First-principles data

r2SCAN gives Rh9YLa2 [R-3m] an occupation n_5d per La atom of 2.2, a mean energy of the filled lanthanum 5d states measured from the Fermi level of -2.44 eV, an occupation n_4f per La atom of 0.2, a mean energy of the filled lanthanum 4f states measured from the Fermi level of -1.68 eV, an occupation n_4d per Y atom of 1.8 and a mean energy of the filled yttrium 4d states measured from the Fermi level of -2.56 eV.